First-principles data

compound & case & functional & remark & mean Born effective charge of Ba along a [e] & mean Born effective charge of Ba along b [e] & mean Born effective charge of Ba along c [e] & mean Born effective charge of Ti along a [e] & mean Born effective charge of Ti along b [e] & mean Born effective charge of Ti along c [e] \\
\hline
perovskite BaTiO3 with 1 C for Ti in 8 formula units & stress-free, space group R3m, pseudocubic axes a ≤ b ≤ c & PBEsol on r2SCAN+rVV10 geometries & not checked against measurements; functionals give different forms of the perovskite cell & 2.80 & 2.80 & 2.80 & 5.69 & 5.69 & 5.69 \\